Calculated properties

Task: estimate the DFT (PBEsol) result for Lu2PdPt (space group Fm-3m, No. 225).
Answer: ΔEf -1.1 eV/atom

Q: What does hybrid DFT (HSE06) give for Au3GeBi2 (space group I4/mmm)?
A: The ΔEf is 0.1 eV/atom.

Q: What does DFT (r2SCAN) give for Ir2Si3 (space group P-3m1, No. 164)?
A: The ΔEf is -0.4 eV/atom.

Task: estimate the DFT (PBEsol) result for HfMg2Zn6 (space group P6/mmm, No. 191).
Answer: ΔEf -0.1 eV/atom

Q: What does RPA@r2SCAN give for GeOs2Ti (space group Fm-3m, No. 225)?
A: The ΔEf is -0.4 eV/atom.

Task: estimate the DFT (PBEsol) result for AlCl5Cs2 (space group P4/mmm, No. 123).
Answer: ΔEf -1.9 eV/atom

Q: What does LAK give for As2In4NSb (space group I-4, No. 82) (remark: doubtful: it includes the strain energy of another functional's geometry)?
A: The ΔEf is -0.2 eV/atom.

Q: What does hybrid DFT (HSE06) give for Ag3Al2Cu (space group Pm, No. 6) (remark: doubtful: it includes the strain energy of another functional's geometry)?
A: The ΔEf is -0.1 eV/atom.

Q: What does DFT (PBEsol) give for Nb2Pt3 (space group Immm, No. 71)?
A: The ΔEf is -0.7 eV/atom.

Task: estimate the r2SCAN+D3(BJ) result for HfSe5SnTeZr (space group Cm, No. 8).
Answer: ΔEf -1.1 eV/atom

Q: What does r2SCAN+SOC give for ordered In0.5Ga0.5P (space group Cm, No. 8) (remark: doubtful: it includes the strain energy of another functional's geometry)?
A: The ΔEf is -0.4 eV/atom.

Q: What does DFT (LDA) give for Ba4MgTe5 (space group R-3m, No. 166) (remark: doubtful: it includes the strain energy of another functional's geometry)?
A: The ΔEf is -1.6 eV/atom.

Q: What does hybrid DFT (HSE06) give for zinc pyroarsenate (space group C2/c, No. 15)?
A: The ΔEf is -1.4 eV/atom.

Q: What does MACE-MPA-0 (machine-learned potential) give for GeP3Ta4 (space group C2, No. 5)?
A: The ΔEf is -0.7 eV/atom.

Q: What does r2SCAN+D3(BJ) give for ordered Mg0.5Hg0.5O (space group R-3m, No. 166)?
A: The ΔEf is -1.7 eV/atom.

Task: estimate the DFT (PBEsol) result for YSbO3 (space group R3m).
Answer: ΔEf -2.5 eV/atom

Q: What does hybrid DFT (HSE06) give for ZrTaPd10 (space group C2/m)?
A: The ΔEf is -0.6 eV/atom.

Task: estimate the DFT (LDA) result for Ag2Al (space group P21/m, No. 11).
Answer: ΔEf -0.1 eV/atom

Q: What does revTPSS give for BaNiGa2 (space group R-3m) (remark: doubtful: it includes the strain energy of another functional's geometry)?
A: The ΔEf is -0.4 eV/atom.

Q: What does hybrid DFT (HSE06) give for Ca2Ga2In (space group Immm)?
A: The ΔEf is -0.4 eV/atom.

Q: What does hybrid DFT (HSE06) give for TaNbAu (space group P4/nmm)?
A: The ΔEf is -0.1 eV/atom.

Q: What does hybrid DFT (HSE06) give for Sn2Mn2S3Te (space group Pm)?
A: The ΔEf is -0.6 eV/atom.

Q: What does PET-OMat-S (machine-learned potential) give for InKTe2 (space group I-4m2, No. 119)?
A: The ΔEf is -0.7 eV/atom.

Q: What does MACE-MPA-0+D3(BJ) (machine-learned potential) give for HfO4Sn (space group I41/amd, No. 141)?
A: The ΔEf is -2.6 eV/atom.

Q: What does WC give for Cd3PbSe4 (space group Cm, No. 8) (remark: doubtful: it includes the strain energy of another functional's geometry)?
A: The ΔEf is -0.5 eV/atom.

Q: What does DFT (LDA) give for TaWNiCu (space group Pmmm) (remark: doubtful: it includes the strain energy of another functional's geometry)?
A: The ΔEf is 0.1 eV/atom.

Task: estimate the DFT (PBEsol) result for ordered GaP0.2Sb0.8 (space group R3m, No. 160).
Answer: ΔEf -0.1 eV/atom

Q: What does hybrid DFT (HSE06) give for ordered Ta0.5Nb0.5Te (space group P-62m, No. 189)?
A: The ΔEf is -0.1 eV/atom.

Task: estimate the LAK result for AgPd2Sn2 (space group P3m1, No. 156) (remark: doubtful: it includes the strain energy of another functional's geometry).
Answer: ΔEf -0.2 eV/atom

Task: estimate the hybrid DFT (HSE06) result for MoNNb (space group P31m, No. 157) (remark: doubtful: it includes the strain energy of another functional's geometry).
Answer: ΔEf -0.7 eV/atom

Q: What does DFT (LDA) give for Al5AsBi2P2 (space group C2, No. 5)?
A: The ΔEf is -0.3 eV/atom.

Q: What does DFT (PBEsol) give for Ba4BiZn5 (space group C2/m, No. 12)?
A: The ΔEf is -0.3 eV/atom.